Simulation summary

[r²SCAN] NiSr2Ge2 (C2/m): CIE 1976 lightness = 71, CIE a* = 4, b* (CIELAB color) = 6, C* (CIELAB color) = 7
[r²SCAN] Sc2Cu2Ga (Immm): N_3d(E_F) of Sc in states/(eV·Sc atom) = 1.09, N_3d(E_F) of Cu in states/(eV·Cu atom) = 0.094, N_4s(E_F) of Ga in states/(eV·Ga atom) = 0.029, N_4p(E_F) of Ga in states/(eV·Ga atom) = 0.37
[r²SCAN] Mn2CrAsN (I-42m): Cr-site V_zz = -3.10 ×10²¹ V/m², asymmetry parameter of the electric field gradient at Cr = 0.25, Cr quadrupolar coupling magnitude = 11.3 MHz, highest NQR transition frequency for Cr = 5.69 MHz, Mn-site V_zz = -8.28 ×10²¹ V/m², asymmetry parameter of the electric field gradient at Mn = 0.25
[r²SCAN] Al4GaCu3Y2 (P-4m2): Y-site V_zz = 4.30 ×10²¹ V/m², asymmetry parameter of the electric field gradient at Y = 0.48, Ga-site V_zz = -4.45 ×10²¹ V/m², asymmetry parameter of the electric field gradient at Ga = 0.00, Ga quadrupolar coupling magnitude = 18.4 MHz, highest NQR transition frequency for Ga = 9.20 MHz
[r²SCAN] CuIr2Ti3 (Cmmm): Drude plasma energy ħΩ_p = 3.42 eV, root mean square (RMS) electron velocity on the Fermi surface = 3.78 ×10⁵ m/s, ρλ = 16.7 ×10⁻¹⁶ Ω m², min. plasma freq. = 2.89 eV, largest intraband plasma frequency = 3.98 eV, ρλ product along the best axis = 13.1 ×10⁻¹⁶ Ω m²
[r²SCAN] Zn9Au2Ba (I41/amd): Drude plasma energy ħΩ_p = 3.63 eV, root mean square (RMS) electron velocity on the Fermi surface = 5.31 ×10⁵ m/s, ρλ = 22.6 ×10⁻¹⁶ Ω m², min. plasma freq. = 2.71 eV, largest intraband plasma frequency = 4.01 eV, ρλ product along the best axis = 19.6 ×10⁻¹⁶ Ω m²
[r²SCAN] BiMgRuO6 (P-31c): mean Bader charge on bismuth atoms = 2.52 e, mean Bader charge on magnesium atoms = 1.78 e, mean Bader charge on ruthenium atoms = 2.15 e, mean Bader charge on oxygen atoms = -1.08 e
[r²SCAN] Ni14CrGe (P4/mmm): mean Bader charge on chromium atoms = 0.83 e, mean Bader charge on nickel atoms = -0.07 e, mean Bader charge on germanium atoms = 0.17 e